DFT results

## NbMo₂Te₄Se₂ (space group R3m)
r²SCAN+rVV10 results
N(E_F) including spin-orbit coupling: 0.26 per eV per atom